Simulation summary

## CuMg2V2O8 (space group P2_1/c)
r2SCAN, with HSE06's ε∞ results
highest vibration at Γ, with the longitudinal shift: 982 cm⁻¹
static birefringence: 0.311

## TiW3 (space group Immm), (103) surface
r2SCAN meta-GGA results
surface energy: 3.4 J/m2

## La4Zn2O (space group I4/mmm)
r2SCAN+rVV10 results
density: 6.27 g/cm³
energy above competing phases: 43 meV/atom
cohesive energy: 4.35 eV/atom
states at Fermi level: 0.42 per eV per atom

## Y2ZrO5 (space group Pnma)
a fit to the RPA's screening (on r2SCAN's bands) results
inverse range of the screening: 1.40 Å⁻¹